Formula, Space group, Theory, Incompressibility [GPa]
Be5CuRe8, P4/mmm, r²SCAN, 250